Simulation summary

When Ir in place of one Ni atom 0.2 Å below the Al/Ni-terminated NiAl(110) surface is calculated with rev-vdW-DF2, the h_Ir above the clean-surface top atomic plane is -0.14 angstrom, the shift of Ir from its lattice site is 0.06 angstrom, the shortest Ir–Al distance is 2.47 angstrom, the shortest Ir–Ni distance is 2.88 angstrom, the q<sub>Bader</sub>(Ir) is -2.79 e and the maximum displacement of the host atoms is 0.06 angstrom.
When Ir substituting for one Mo atom at a depth of 4.4 Å in Mo(110) is calculated with rev-vdW-DF2, the h_Ir above the clean-surface top atomic plane is -4.38 angstrom, the shift of Ir from its lattice site is 0.01 angstrom, the shortest Ir–Mo distance is 2.76 angstrom, the q<sub>Bader</sub>(Ir) is -1.21 e and the maximum displacement of the host atoms is 0.05 angstrom.